Computed values

Crystal & Symmetry & Theory & Minimum direct band gap (evGW0) [eV] & measured \\
\hline
germanium diselenide (GeSe$_2$) & Ibam, No. 72 & evGW0 from r2SCAN & 2.45 & GeSe2 (P21/c): band gap 2.5 eV (crystalline) \\
C$_2$H$_6$Te$_2$ & C2/c, No. 15 & evGW0 from r2SCAN & 3.09 & - \\
LT-PtTiGe & - & evGW0 from r2SCAN & 2.15 & - \\
C$_6$ON$_4$ & P2$_1$/c, No. 14 & evGW0 from r2SCAN & 8.61 & - \\
BaTiN2 & P4/nmm, No. 129 & evGW0 from r2SCAN & 2.17 & - \\